Compound	Case	Theory	Remark	Adsorbate binding energy (negative = attractive) [eV]	ΔΔE_ads vs. clean surface (positive = weaker binding) [eV]
(CH$_{3}$)$_{3}$CNH$_{2}$ on F-precovered Ru(0001) (11.8 F/nm²)	1.02 nm² cell	r2SCAN+rVV10//rev-vdW-DF2	the same calculation in rev-vdW-DF2 missed its lab check on clean surfaces	-2.04	-0.39
HCOOH adsorbed on Mo(110) precovered with 6.2 O per nm²	1.12 nm² cell	RPBE//rev-vdW-DF2	the same calculation in rev-vdW-DF2 missed its lab check on clean surfaces	-0.18	0.49